DFT results

At the LDA level, As substituting for P in Ta4CoP in I422 (1 in 4) (remark: doubtful: it includes the strain energy of another functional's geometry) shows a substitutional energy of 1.2 eV.
According to LDA, As substituting for Ge in GeSb4Se4 in P-3m1 (1 in 4) (remark: doubtful: it includes the strain energy of another functional's geometry) has a substitutional energy of 1.0 eV.
At the HSE level, beryllium replacing germanium in Cu2GeTe3 in Cm (site fraction 1/5) (remark: doubtful: it includes the strain energy of another functional's geometry) shows a substitutional energy of -0.2 eV.
At the GGA-PBEsol level, gallium replacing tin in Ba3TiSn2O9 in P-3m1 (site fraction 1/4) shows a substitutional energy of 1.4 eV.